Calculated properties

GeZrO4 in Cmmm, -1% uniaxial strain along [010] / PBE / calculated smallest direct gap 1.445 eV
AgNO3 in R3m, on the lattice of KNO3 / HSE06@PBE / calculated smallest direct gap 4.035 eV
HfGeSi2O8 in P2 / LAK / calculated smallest direct gap 4.734 eV
ordered Sb2S1.5Se0.5Te, freestanding sheet, +4% uniaxial strain along a shortest lattice vector, other dimensions held / HSE06 / calculated smallest direct gap 1.317 eV